Simulation summary

compound  symmetry  system  method  remark  result
reaction Rh(CH2CHCHCH2)(Cp)* + H* → Rh(CH2CHCHCH2)* + CpH* on Rh(211) precovered with 11.2 H per nm²  -  1.78 nm² of surface per periodic cell  rev-vdW-DF2  the barrier may be too low, as DFT didn't follow the whole path; DFT didn't follow the whole path  Rh–C distance in the transition state, breaking bond 2.25 Å; C–H distance in the transition state, forming bond 1.42 Å; absolute value of the transition-state imaginary frequency, frozen slab 765 cm⁻¹; q$_{Bader}$(ads) at the TS 0.05 e; ZPE difference between transition state and initial state -0.03 eV
gaseous Ru(allyl)2(CO)2  -  name: bis(allyl)dicarbonylruthenium  binary-encounter-Bethe (BEB) theory on G0W0 levels//ωB97X-D3(BJ)  not checked against measurements  Maxwellian EII rate coefficient at kT_e = 2 eV 1.1e-15 m³/s; Maxwellian EII rate coefficient at kT_e = 3 eV 7.6e-15 m³/s; Maxwellian EII rate coefficient at kT_e = 5 eV 4.3e-14 m³/s; Maxwellian EII rate coefficient at kT_e = 10 eV 2.1e-13 m³/s
antipolar orthorhombic (Pbca) Hf0.5Zr0.5O2 with Y on 3.12% of the cation sites and F on 1.56% of the anion sites  -  stress-free, one quasi-random Zr16Hf15YO63F cell  DFT-LDA  not checked against measurements  shortest cell edge in the pseudocubic setting 4.978 Å; b$_{pc}$ (a$_{pc}$ ≤ b$_{pc}$ ≤ c$_{pc}$) 5.029 Å; pseudocubic long-axis length 5.201 Å
aqueous conversion of [B(H2PO4)2(OH)(H2O)] (tetrahedral, singlet, ligand bound by 2 phosphoryl O, protonated at phosphoryl O ×4) to [B(H2PO4)2(OH)] (trigonal planar, singlet, ligand bound by 2 phosphoryl O, protonated at phosphoryl O ×4)  -  balanced by liquid water; ligand, in any protonation state: phosphate  r²SCAN-D4/SMD//B3LYP-D4 with no outer waters  not checked against measurements  standard Gibbs energy change (ΔG°, 25 °C) 9.2 kJ/mol
Al$_{2}$O$_{3}$ layer on the (001) surface of silicon  -  Al atom (bonded to 4 O at 1.71 to 1.86 Å; 4.5 Å from the defect's centre; 3.2 Å into the amorphous Al2O3 from the interface) at a Si dangling bond (backed by two Si and one O) (charge 0; spin moment 1 μB; 0.6 Å into the Si from the interface) in a stack  r²SCAN ΔSCF on HSE06 geometries  atoms' shifts narrowly missed their lab check; one small model of the interface; the mean of any spin-split line; the frozen core made Al's shifts 12% off in test molecules  Al 2p binding energy shift relative to the average inside the defect-free amorphous Al$_{2}$O$_{3}$ -0.80 eV
trigonal Ta$_{2}$C  P$\bar{3}$m1  Cr diffusion by exchange with a vacancy, on the Ta sublattice, in a pair with one Ta vacancy  r2SCAN meta-GGA  not checked against measurements  vacancy–solute binding energy, positive for attraction 0.33 eV
Ga-doped polar orthorhombic ZrO$_{2}$ (Pca2₁) with Ga on 6.25% of cation sites and charge-compensating vacancies on 1.56% of O sites  -  +3% biaxial strain relative to the polar phase's (001) plane, lowest-energy orientation for this phase, one Zr$_{30}$Ga$_{2}$O$_{63}$ SQS cell  DFT (PBEsol)  not checked against measurements  shortest cell edge in the pseudocubic setting 4.949 Å; b$_{pc}$ (a$_{pc}$ ≤ b$_{pc}$ ≤ c$_{pc}$) 5.192 Å; pseudocubic long-axis length 5.405 Å
4H-SiC(0001), with one OH on each top Si atom  -  C atom (bonded to 3 H and N; one of 8 alike) of intact adsorbed Zr(NMe2)4, coverage 1.02 per nm²  HSE06 ΔSCF on r²SCAN+rVV10 geometries  its lab check passed, but had no case like this; an idealized termination; at best metastable, as a reacted form is lower  BE(C 1s) relative to E$_{vac}$ of the surface prior to adsorption (single-line experimental calibration) 290.31 eV; C 1s BE shift from the substrate signal 2.46 eV
the reaction Ti(Cp)* + H* → Ti* + CpH* on Si/Ti-terminated C54-TiSi2(131) (axes a < b < c)  -  -  harmonic transition-state theory on RPBE//rev-vdW-DF2  only an estimate, as no saddle converged  lg(k$_{f}$/s⁻¹) at 200 °C, site-normalised, unit coverages -14.5; lg(k$_{f}$/s⁻¹) at 300 °C, site-normalised, unit coverages -9.6; lg(k$_{f}$/s⁻¹) at 400 °C, site-normalised, unit coverages -6.2; log10 of the reverse reaction rate per site in s⁻¹ at unit coverages and 300 °C 6.9
an O vacancy near the interface of HfO2 on GaN(0001)  -  0.8 Å into the amorphous HfO2 from interface 1, the Ga face, (0001), of GaN against HfO2, total charge +1, reaction: H in the O vacancy → the vacancy + H on a nearby anion  r2SCAN meta-GGA  one path at one site in one model; not checked against measurements  E$_{TS}$ − E$_{IS}$ 1.97 eV
hexagonal La$_{2}$O$_{3}$  -  substitutional Ba impurity at the La site  DD-RSH-CAM  r2SCAN misplaces the host's 4f levels; the host's gap may be too wide; this method missed its lab check  (+/−) CTL above the VBM 1.87 eV; (+/−) CTL below the CBM 4.36 eV
cubic Sc$_{2}$O$_{3}$  Ia$\bar{3}$  substitutional Pd impurity at the Sc site, Wyckoff 8a site with 6 O neighbours, mean distance 2.12 Å, chemical potentials set to the elemental phases  HSE06 hybrid DFT  a hybrid suits this metal reservoir poorly; not checked against measurements  energy of formation for net charge -3 with the electron chemical potential at the VBM 20.40 eV